First-principles data

- indium monobismuthide in P4/nmm, no. 129: r2SCAN meta-GGA (remark: doubtful: it relaxed to a cell whose proportions differ from the given one's by over 8%) average DOS within approximately ±0.2 eV of the Fermi level 0.248 states/eV per atom, average Fermi velocity 6.580 10⁵ m/s
- Pb2CdSSe2 in I4mm: HSE06 hybrid DFT enthalpy of formation -0.58 eV atom⁻¹